Computed values

r2SCAN + SOC predicts that C11H11NO2 (space group P21) has a valence spin splitting of 0.00 meV and a conduction spin splitting of 0.00 meV. DFT-HSE06 gives orthorhombic MgAu2(SO4)4 (space group No. 43) a calculated least direct gap of 3.60 eV, a calculated band gap with spin-orbit coupling of 3.66 eV and a calculated least direct gap with spin-orbit coupling of 3.67 eV.